{"formula": "Rh2IrPt", "sg": "P4/mmm", "xc": "r²SCAN", "volume-normalized absorption cross section of a small nanosphere in water (400–700 nm) [μm²/μm³]": 7.1, "volume-normalized absorption cross section of a small nanosphere in water (700–1350 nm) [μm²/μm³]": 1.4}
{"formula": "yttrium manganese ruthenium silicide Y2MnRuSi2", "sg": "P-4m2", "xc": "r²SCAN", "volume-normalized absorption cross section of a small nanosphere in water (400–700 nm) [μm²/μm³]": 18, "volume-normalized absorption cross section of a small nanosphere in water (700–1350 nm) [μm²/μm³]": 5.0}